Simulation summary

Crystal  Theory  Remark  Result
surface reaction CH3CHC(O)CHCCHC(ads) + O(ads) → CH2CHC(O)CHCCHC(ads) + OH(ads) on Ru(0001)  harmonic transition-state theory on rev-vdW-DF2  this method missed its lab check on barriers  log10 of the forward rate constant in s⁻¹ (200 °C, per site at unit coverages) -0.1; log10 of the forward rate constant in s⁻¹ (300 °C, per site at unit coverages) 2.2; log10 of the forward rate constant in s⁻¹ (400 °C, per site at unit coverages) 3.8; log10 of the backward rate constant in s⁻¹ (300 °C, per site at unit coverages) 3.5
CH3CO(a) → CH2CO(a) + H(a) on the Mo(110) facet  harmonic transition-state theory on RPBE//rev-vdW-DF2  -  log10 of the forward rate constant in s⁻¹ (200 °C) 8.0; log10 of the forward rate constant in s⁻¹ (300 °C) 8.8; log10 of the forward rate constant in s⁻¹ (400 °C) 9.3; log10 of the backward rate constant in s⁻¹ (300 °C, per site at unit coverages) 7.4
decomposition of adsorbed Ti(NH3)Br4 to adsorbed TiBr4 and adsorbed NH3 on N/Ti-terminated TiN(100)  harmonic transition-state theory on rev-vdW-DF2  this method missed its lab check on barriers; only an estimate, as no saddle converged  log10 of the forward rate constant in s⁻¹ (200 °C) 6.5; log10 of the forward rate constant in s⁻¹ (300 °C) 7.9; log10 of the forward rate constant in s⁻¹ (400 °C) 8.9
the reaction H2O* → OH* + H* on Rh(111)  harmonic transition-state theory on optB88-vdW//rev-vdW-DF2  the same calculation in rev-vdW-DF2 missed its lab check on barriers  log10 of the forward rate constant in s⁻¹ (200 °C) 4.1; log10 of the forward rate constant in s⁻¹ (300 °C) 5.5; log10 of the forward rate constant in s⁻¹ (400 °C) 6.5; log10 of the backward rate constant in s⁻¹ (300 °C, per site at unit coverages) 5.8; log10 of the reaction probability per collision from the gas (300 °C) -5.2
decomposition of adsorbed CHCHC to adsorbed CHC and adsorbed CH on Al/Sc-terminated Al3Sc(111)  harmonic transition-state theory on optB88-vdW//rev-vdW-DF2  the same calculation in rev-vdW-DF2 missed its lab check on barriers; the saddle has no imaginary mode on a rigid slab  log10 of the forward rate constant in s⁻¹ (200 °C) -0.1; log10 of the forward rate constant in s⁻¹ (300 °C) 2.4; log10 of the forward rate constant in s⁻¹ (400 °C) 4.1; log10 of the backward rate constant in s⁻¹ (300 °C, per site at unit coverages) 6.2
CH3N(a) → CH2N(a) + H(a) on the Si-terminated (112) face of the tetragonal polymorph of MoSi2  harmonic transition-state theory on optB88-vdW//rev-vdW-DF2  the same calculation in rev-vdW-DF2 missed its lab check on barriers; the surface itself rearranges; the barrier may be too low, as DFT didn't follow the whole path  log10 of the forward rate constant in s⁻¹ (200 °C) -0.6; log10 of the forward rate constant in s⁻¹ (300 °C) 1.8; log10 of the forward rate constant in s⁻¹ (400 °C) 3.4; log10 of the backward rate constant in s⁻¹ (300 °C, per site at unit coverages) 3.2
the reaction cyclo[CH(O)CHCHCHCH]* → CHCHCHCHCHO* on Ir(111)  harmonic transition-state theory on rev-vdW-DF2  this method missed its lab check on barriers  log10 of the forward rate constant in s⁻¹ (200 °C) 5.7; log10 of the forward rate constant in s⁻¹ (300 °C) 7.1; log10 of the forward rate constant in s⁻¹ (400 °C) 8.0; log10 of the backward rate constant in s⁻¹ (300 °C) 5.6
reaction CH2NCH* → CH2N* + CH* on Ru/Si-terminated CsCl-type RuSi(110)  harmonic transition-state theory on optB88-vdW//rev-vdW-DF2  the same calculation in rev-vdW-DF2 missed its lab check on barriers  log10 of the forward rate constant in s⁻¹ (200 °C) 2.2; log10 of the forward rate constant in s⁻¹ (300 °C) 4.0; log10 of the forward rate constant in s⁻¹ (400 °C) 5.3; log10 of the backward rate constant in s⁻¹ (300 °C, per site at unit coverages) 0.1
Al(CH3)Br2* → AlBr2* + CH3* on Al-terminated γ-TiAl(110)  harmonic transition-state theory on RPBE//rev-vdW-DF2  -  log10 of the forward rate constant in s⁻¹ (200 °C) 8.5; log10 of the forward rate constant in s⁻¹ (300 °C) 9.2; log10 of the forward rate constant in s⁻¹ (400 °C) 9.6; log10 of the backward rate constant in s⁻¹ (300 °C, per site at unit coverages) 9.8; log10 of the reaction probability per collision from the gas (300 °C) -0.3
elementary step Al(CH3)ClF* + * → AlClF* + CH3* on Al-terminated RuAl(100)  harmonic transition-state theory on RPBE//rev-vdW-DF2  no saddle, as the path falls straight to the products  log10 of the forward rate constant in s⁻¹ (200 °C) 3.1; log10 of the forward rate constant in s⁻¹ (300 °C) 4.9; log10 of the forward rate constant in s⁻¹ (400 °C) 6.1; log10 of the backward rate constant in s⁻¹ (300 °C, per site at unit coverages) 9.8; log10 of the reaction probability per collision from the gas (300 °C) -0.4
dissociation of adsorbed CH3N(CH3)CCH2 into adsorbed CH3N(CH3)CCH and H on the Al/Ni-terminated NiAl(110) surface  harmonic transition-state theory on rev-vdW-DF2  this method missed its lab check on barriers  log10 of the forward rate constant in s⁻¹ (200 °C) 7.2; log10 of the forward rate constant in s⁻¹ (300 °C) 8.5; log10 of the forward rate constant in s⁻¹ (400 °C) 9.4; log10 of the backward rate constant in s⁻¹ (300 °C, per site at unit coverages) 6.9
*Al(CH3)2 + *TiBr4 → *Al(CH3)2Br + *TiBr3 on Al-terminated Al3Ti(110)  harmonic transition-state theory on RPBE//rev-vdW-DF2  the program warned about an electronic state; further bonds break past the saddle  log10 of the forward rate constant in s⁻¹ (200 °C, per site at unit coverages) 7.5; log10 of the forward rate constant in s⁻¹ (300 °C, per site at unit coverages) 8.3; log10 of the forward rate constant in s⁻¹ (400 °C, per site at unit coverages) 8.9
the reaction BHCl* → BCl* + H* on W(110)  harmonic transition-state theory on rev-vdW-DF2  this method missed its lab check on barriers  log10 of the forward rate constant in s⁻¹ (200 °C) 11.2; log10 of the forward rate constant in s⁻¹ (300 °C) 11.5; log10 of the forward rate constant in s⁻¹ (400 °C) 11.7; log10 of the backward rate constant in s⁻¹ (300 °C, per site at unit coverages) 9.3
the reaction Al(C2H5)2Cl* → Al(C2H5)Cl* + C2H5* on Al-terminated Al3Ta(110)  harmonic transition-state theory on r2SCAN+rVV10//rev-vdW-DF2  the same calculation in rev-vdW-DF2 missed its lab check on barriers; no saddle was found on the path  log10 of the forward rate constant in s⁻¹ (200 °C) 10.5; log10 of the forward rate constant in s⁻¹ (300 °C) 11.2; log10 of the forward rate constant in s⁻¹ (400 °C) 11.7; log10 of the backward rate constant in s⁻¹ (300 °C, per site at unit coverages) 13.1; log10 of the reaction probability per collision from the gas (300 °C) 0.0
decomposition of adsorbed Co(CH2CHCH)(CO)3 to adsorbed Co(CO)3 and adsorbed CH2CHCH on Al/Co-terminated CoAl(110)  harmonic transition-state theory on r2SCAN+rVV10//rev-vdW-DF2  the same calculation in rev-vdW-DF2 missed its lab check on barriers; the energy of spin polarization is rev-vdW-DF2's; the program warned about an electronic state; the slab's lower magnetic state isn't used  log10 of the forward rate constant in s⁻¹ (200 °C) 12.2; log10 of the forward rate constant in s⁻¹ (300 °C) 12.3; log10 of the forward rate constant in s⁻¹ (400 °C) 12.3; log10 of the backward rate constant in s⁻¹ (300 °C, per site at unit coverages) 11.9
reaction NbH3Cp2* → NbH3(Cp)* + (Cp)* on Si-terminated NbSi2(10-12)  harmonic transition-state theory on r2SCAN+rVV10//rev-vdW-DF2  the same calculation in rev-vdW-DF2 missed its lab check on barriers  log10 of the forward rate constant in s⁻¹ (200 °C) 7.9; log10 of the forward rate constant in s⁻¹ (300 °C) 8.6; log10 of the forward rate constant in s⁻¹ (400 °C) 9.1; log10 of the reaction probability per collision from the gas (300 °C) 0.0
the reaction CCCC(CF2)O* → CCCC(CF)O* + F* on Al-terminated θ-CuAl2(001)  harmonic transition-state theory on RPBE//rev-vdW-DF2  -  log10 of the forward rate constant in s⁻¹ (200 °C) 7.3; log10 of the forward rate constant in s⁻¹ (300 °C) 8.3; log10 of the forward rate constant in s⁻¹ (400 °C) 9.0
reaction Rh(CH2CHCH)* → Rh* + CH2CHCH* on Si-terminated MnP-type RhSi(011) (axes b < a < c)  harmonic transition-state theory on r2SCAN+rVV10//rev-vdW-DF2  the same calculation in rev-vdW-DF2 missed its lab check on barriers; DFT didn't follow the whole path  log10 of the forward rate constant in s⁻¹ (200 °C) 8.1; log10 of the forward rate constant in s⁻¹ (300 °C) 9.0; log10 of the forward rate constant in s⁻¹ (400 °C) 9.5; log10 of the backward rate constant in s⁻¹ (300 °C, per site at unit coverages) 11.5
fragmentation of surface-bound MoO2(NH)Cl into surface-bound MoO2Cl and NH on the (001) face of beta-Mo2N terminated by molybdenum and nitrogen  harmonic transition-state theory on optB88-vdW//rev-vdW-DF2  the same calculation in rev-vdW-DF2 missed its lab check on barriers; the program warned about an electronic state  log10 of the forward rate constant in s⁻¹ (200 °C) 2.2; log10 of the forward rate constant in s⁻¹ (300 °C) 4.1; log10 of the forward rate constant in s⁻¹ (400 °C) 5.5
the reaction Rh(CH3CH(CH2)CH3)F2* → Rh(CH3CH(CH2)CH3)F* + F* on Al/Rh-terminated RhAl(110)  harmonic transition-state theory on optB88-vdW//rev-vdW-DF2  the same calculation in rev-vdW-DF2 missed its lab check on barriers; further bonds break past the saddle  log10 of the forward rate constant in s⁻¹ (200 °C) 8.1; log10 of the forward rate constant in s⁻¹ (300 °C) 9.0; log10 of the forward rate constant in s⁻¹ (400 °C) 9.6; log10 of the backward rate constant in s⁻¹ (300 °C, per site at unit coverages) 6.2
dissociation of adsorbed CH2CH into adsorbed CH2C and H on the Co/Si-terminated CoSi(100) surface  harmonic transition-state theory on RPBE//rev-vdW-DF2  -  log10 of the forward rate constant in s⁻¹ (200 °C) -0.2; log10 of the forward rate constant in s⁻¹ (300 °C) 2.1; log10 of the forward rate constant in s⁻¹ (400 °C) 3.8; log10 of the backward rate constant in s⁻¹ (300 °C, per site at unit coverages) 8.9
Ta(HBr)(NH)Br3* → Ta(NH)Br3* + HBr* on TaN(10-11) (ε phase, N-term.)  harmonic transition-state theory on optB88-vdW//rev-vdW-DF2  the same calculation in rev-vdW-DF2 missed its lab check on barriers  log10 of the forward rate constant in s⁻¹ (200 °C) 11.3; log10 of the forward rate constant in s⁻¹ (300 °C) 11.5; log10 of the forward rate constant in s⁻¹ (400 °C) 11.6; log10 of the backward rate constant in s⁻¹ (300 °C, per site at unit coverages) 3.6
reaction Ti(Cp)* → Ti(cyclo[CCHCHCHCH])* + H* on Si-terminated TiSi(210) (axes b < c < a)  harmonic transition-state theory on rev-vdW-DF2  this method missed its lab check on barriers; the barrier may be too low, as DFT didn't follow the whole path  log10 of the forward rate constant in s⁻¹ (200 °C) 3.3; log10 of the forward rate constant in s⁻¹ (300 °C) 4.9; log10 of the forward rate constant in s⁻¹ (400 °C) 6.0; log10 of the backward rate constant in s⁻¹ (300 °C, per site at unit coverages) 6.1
surface reaction H2_ads + I_ads → HI_ads + H_ads on Cu(111)  harmonic transition-state theory on RPBE//rev-vdW-DF2  probably too high; only an estimate, as no saddle converged  log10 of the forward rate constant in s⁻¹ (200 °C, per site at unit coverages) -2.7; log10 of the forward rate constant in s⁻¹ (300 °C, per site at unit coverages) -0.5; log10 of the forward rate constant in s⁻¹ (400 °C, per site at unit coverages) 1.1; log10 of the backward rate constant in s⁻¹ (300 °C, per site at unit coverages) 12.8